DFT results

formula  space group  functional  remark  energy of mixing from V3Se4 and V3S4 in the C2/m structure [meV/atom]
V3Se2S2  Cm  LDA  doubtful: it includes the strain energy of another functional's geometry  8.804